compound & case & functional & result \\
\hline
indium arsenide InAs & Rh dopant on an In site & r2SCAN+rVV10 & d_NN(Rh–As) at q = +1 2.39 Å; off-center distance of the Rh dopant, charge state +1 0.01 Å \\
CuAu-I GaAlAs2 & Rh dopant on a Ga site, ordered alloy & HSE06 hybrid DFT & d_NN(Rh–As) at q = -1 2.44 Å; off-center distance of the Rh dopant, charge state -1 0.02 Å; d_NN(Rh–As) at q = -2 2.43 Å; off-center distance of the Rh dopant, charge state -2 0.12 Å \\
aluminum arsenide AlAs & Rh dopant on an Al site & HSE06 hybrid DFT & d_NN(Rh–As) at q = 0 2.38 Å; off-center distance of the Rh dopant, charge state 0 0.26 Å; d_NN(Rh–As) at q = -1 2.44 Å; off-center distance of the Rh dopant, charge state -1 0.03 Å; d_NN(Rh–As) at q = -2 2.41 Å; off-center distance of the Rh dopant, charge state -2 0.24 Å \\